Simulation summary

[rVV10] triclinic C24H15F6O8PS8 in P-1: formation energy per atom = -0.52 eV/atom
[LDA] monoclinic Sr2SOCl2 in C2: formation energy per atom = -2.45 eV/atom
[PBEsol] Ga7AsSb6 in I-4m2: formation energy per atom = -0.13 eV/atom
[PBEsol] Sr2HfZrP4 in Imma: formation energy per atom = -1.10 eV/atom
[LDA] hexagonal Y3Pt2Ag3 in P-62m: formation energy per atom = -0.75 eV/atom
[r2SCAN+rVV10] rhombohedral PbSrSbBr in R3m: formation energy per atom = -1.29 eV/atom
[PBEsol] AuNi2VS4 in P-42m: formation energy per atom = -0.54 eV/atom
[r²SCAN] tetragonal Zr4TaGe3 in I4/mcm: formation energy per atom = -0.79 eV/atom
[r²SCAN] BeMn2Se2Te in P3m1 (remark: not the ground state): formation energy per atom = -0.75 eV/atom
[PET-OMat-S (machine-learned potential)] tetragonal Co2AgCu2 in I4mm: formation energy per atom = 0.15 eV/atom
[r²SCAN] monoclinic CuHg2GaSe3S in Cm, Cm configuration, 50% heteroatomic pairs: formation energy per atom = -0.41 eV/atom
[HSE06] Ru2Rh2Cu2AlGa in P4mm (remark: doubtful: it includes the strain energy of another functional's geometry): formation energy per atom = -0.24 eV/atom